Simulation summary

compound  functional  remark  thermochemical threshold energy at 0 K [eV]
the gas-phase dissociative electron attachment e⁻ + WO2Me → WO2⁻ + CH3  B2GP-PLYP-D3(BJ)//ωB97X-D3(BJ)  not checked against measurements; spin-contaminated  1.44
gas-phase dissociative electron attachment e⁻ + In(iPr)3 → In(iPr)2⁻ + iPr  PBE0-D3(BJ)//ωB97X-D3(BJ)  not checked against measurements  0.77
Ir(N<sub>2</sub>)⁻ + CO channel of dissociative attachment to Ir(CO)(N<sub>2</sub>) in the gas phase  B2GP-PLYP-D3(BJ)//ωB97X-D3(BJ)  not checked against measurements; a ground state's spin is unsure  1.55
the gas-phase ion-pair formation e⁻ + Si2Me6 → SiMe2(SiMe3)⁺ + CH3⁻ + e⁻  r²SCAN-D4//ωB97X-D3(BJ)  not checked against measurements  9.72